Calculated properties

compound & space group & case & method & result \\
\hline
Ti3Fe2Pd & P4/mmm & - & MACE-MPA-0 (machine-learned potential) & heat of formation -0.45 eV per atom \\
Zn8Se4TeS3 & R3m & - & r2SCAN & heat of formation -0.83 eV per atom \\
CoMnVS4 & Cm & - & PBEsol & heat of formation -0.83 eV per atom \\
Ga3Al4N7 & C2/m & Ge at the Al position (site 2 of 2), 1 out of 16 & HSE06 & calculated widest gap in the density of states around E_F 2.869 eV; calculated energy separation between the highest filled and lowest empty states 0.000 eV \\